1. Ca3Pt2Ag [P4/mmm]: r²SCAN elastic shear modulus 28.4 GPa, tensile modulus 73.8 GPa, Poisson ratio (ν) 0.30, crystal density 7.71 g cm⁻³, bulk modulus (K) 61.2 GPa, elastic anisotropy (universal index) 0.12
2. YNbB3 [P21/m, no. 11]: r²SCAN number of electrons in occupied 4d states per Y atom 2.0, band center ε_4d − E_F of occupied Y states -2.53 eV, number of electrons in occupied 4d states per Nb atom 4.0, band center ε_4d − E_F of occupied Nb states -2.92 eV, number of electrons in occupied 2p states per B atom 2.5, band center ε_2p − E_F of occupied B states -4.10 eV
3. V2PTe2 [R-3m, no. 166]: r2SCAN+rVV10 heat of formation -0.6 eV per atom
4. Ni2B (dinickel boride) [Pnma, no. 62]: r²SCAN interband contribution to ε_2 at 3 eV 15, interband contribution to ε_2 at 5 eV 9.4
5. SrIr2Si2 [I4/mmm]: r²SCAN elastic tensor component C11 293 GPa, elastic tensor component C12 107 GPa, elastic tensor component C13 57.1 GPa, elastic tensor component C33 124 GPa, elastic tensor component C44 93.6 GPa, elastic tensor component C66 135 GPa
6. Ti3Nb2Ga2 [R-3m, no. 166]: r²SCAN heat of formation -0.3 eV per atom
7. C4H4BaO6 (barium tartrate) [P21/c, no. 14]: r2SCAN+rVV10 b-axis hole mass m_h,b 1.8 mₑ, hole effective mass perpendicular to the ab plane 5.6 mₑ, a-axis hole mass m_h,a 16 mₑ
8. KSrPO4 (potassium strontium orthophosphate) [Pnma, no. 62]: r²SCAN elastic tensor component C44 15.8 GPa, elastic tensor component C55 36.9 GPa, elastic tensor component C66 39.6 GPa
9. V7Te12 [C2/m]: r2SCAN+rVV10 first-neighbor distance r(V–Te) 2.70 angstrom
10. TiP2S6 [Fdd2, no. 43]: r2SCAN+rVV10 n-type DOS effective mass 6.9 mₑ, effective density of states for electrons at T = 300 K 4.5e+20 cm⁻³, energy of the next conduction band above the lowest one 0.00 eV, m_h* 1.9 mₑ, density of states effective mass of holes 4.5 mₑ, valence band effective density of states N_v at 300 K 2.4e+20 cm⁻³
11. CsBa2MoF8 [P2/m, no. 10]: HSE calculated energy gap 4.5 eV
12. T′-La2PdO4 [I4/mmm]: r²SCAN number of electrons in occupied 2p states per O atom 4.8, band center ε_2p − E_F of occupied O states -2.36 eV
13. CsV2Br8 [P-1]: r2SCAN+U+rVV10 volume per atom 34 Å³/atom
14. Ba2Ga3Al4Si [P-4m2, no. 115]: r²SCAN (remark: metallic, and in good metals electrons carry most of the heat) Pugh's ratio B/G 1.42, v_l 4.92 km s⁻¹, transverse speed of sound 2.97 km s⁻¹, average sound velocity 3.28 km s⁻¹, characteristic Debye temperature Θ 346 K, minimum phonon thermal conductivity 0.76 W/m-K
15. YHfCo4 [F-43m, no. 216]: r²SCAN bare intraband plasma frequency ħω_p 3.45 eV, lowest-energy plasmon 15.32 eV, total solar absorptance of an opaque surface 39 %, visible transmittance T_vis at a film thickness of 10 nm 15 %, mean interband ε″ (800–2500 nm) 42
16. PdUSe3 [Pnma, no. 62]: r²SCAN reflectance (λ = 450 nm) 37 %, reflectance (λ = 550 nm) 41 %, reflectance (λ = 633 nm) 43 %, reflectance (λ = 650 nm) 43 %
17. LaYC3 [I213, no. 199]: r²SCAN heat of formation -0.3 eV per atom
18. HfGe2F8 [C2/m, no. 12]: r2SCAN+rVV10 (remark: elastically unstable) crystal density 4.80 g cm⁻³
19. Fe2Pd8Bi [C2/m, no. 12]: r²SCAN volume per atom 15 Å³/atom
20. ScTaB4 [P6/mmm, no. 191]: r²SCAN CIELAB lightness L* 78, a* coordinate in CIELAB color space 1, CIE 1976 b* coordinate 2, CIELAB chroma C* 2
21. Ni12ZnGe3 [P4/mmm, no. 123]: r²SCAN Fermi-level density of states 0.57 per eV per atom
22. BiAlSeCl4 [I-4, no. 82]: r2SCAN+rVV10 average Bi Bader charge 1.33 e, average Al Bader charge 2.46 e, average Se Bader charge -0.59 e, average Cl Bader charge -0.80 e
23. CuGa2Se3Cl [Cm]: r2SCAN+SOC VB spin splitting 0.00 meV, spin-splitting energy ΔE (CB) 0.00 meV, CB spin-splitting coefficient α 0.18 eV Å
24. Ba2Pd6AlAs [R-3m, no. 166]: r²SCAN volume-normalised absorption cross-section of a small spherical particle in water over 400–700 nm 19 μm²/μm³, volume-normalised absorption cross-section of a small spherical particle in water over 700–1350 nm 4.9 μm²/μm³